Computed values

We ran r²SCAN on KSn2 [P-3m1, No. 164] and found that its magnetic moment is 0.00 μB per atom.

We ran r²SCAN on Mn2PtZn [I4/mmm, No. 139] and found that its magnetic moment is 0.00 μB per atom.

When Ba2Cd2P [R-3m] is calculated with r²SCAN, the magnetic moment is 0.00 μB per atom.

When CsNa(BF4)2 [R-3] is calculated with r²SCAN, the magnetic moment is 0.00 μB per atom.

When CaSiN2 [Cc, No. 9] is calculated with r2SCAN+rVV10, the magnetic moment is 0.00 μB per atom.

We ran r²SCAN on ThCoAl [P-62m, No. 189] and found that its magnetic moment is 0.00 μB per atom.

When LuScS3 [Imm2, No. 44] is calculated with r2SCAN+rVV10, the magnetic moment is 0.00 μB per atom.

We ran r²SCAN on PbLuCuSe2S [Cmcm, No. 63] and found that its magnetic moment is 0.00 μB per atom.